CoNiSi4 (R-3m) ((10-10) in-plane biaxial strain of -0.5%) was studied in SevenNet-l3i5 (machine-learned potential), where its average volume per atom equals 12.9 Å³/atom.

ScNbN2O (Cmmm) (under uniaxial strain of +2% in the [010] direction) was studied in PET-OMAD-S (machine-learned potential), where its average volume per atom equals 16.1 Å³/atom.

Within PBEsol, Hf3GeO8 (Pmm2) is found to have an average volume per atom of 10.7 Å³/atom.

CdSn3O4 (P4/mmm) was studied in MACE-MPA-0 (machine-learned potential) (remark: without LO-TO splitting), where its highest optical phonon frequency at Γ equals 331 cm⁻¹.

LiPbTiH6 (I-4m2) was studied in AM05, where its largest local magnetic moment (spin contribution) equals 0.275 Bohr magnetons.

Within LDA, Ge2CO6 (C2) is found to have an average volume per atom of 10.6 Å³/atom.

La2NP (R-3m) ((0001) in-plane biaxial strain of +1%) was studied in PBE, where its ΔE vs. the undeformed cell equals 2.222 meV atom⁻¹ and its direction-averaged in-plane stress σip (positive for tension) equals 1.582 GPa.

Within LAK, CdNiO2 (R-3m) is found to have a largest local magnetic moment (spin contribution) of 1.663 Bohr magnetons.

Within SevenNet-0 (machine-learned potential), Ag5InAsO6 (P312) ((0001) in-plane biaxial strain of +0.5%) is found to have an average volume per atom of 14.0 Å³/atom.

MgCdW2O8 (P2) was studied in PBEsol, where its average volume per atom equals 11.8 Å³/atom.

Within revPBE, AgInPCl (P3m1) (remark: without LO-TO splitting) is found to have a highest optical phonon frequency at Γ of 313 cm⁻¹.

Within r²SCAN, WMoIrCoCu4 (Amm2) is found to have a largest Mo–ligand distance in the first coordination shell of 2.733 Å.